DFT results

Compound  Symmetry  Theory  Result
BaCdS2  Pnma  r2SCAN+rVV10  density 4.95 g/cm³; decomposition energy (negative if stable) 12 meV atom⁻¹; atomisation energy per atom 4.06 eV per atom
Co2Cr3O12  R-3  DFT (r2SCAN)  E_form -1.6 eV per atom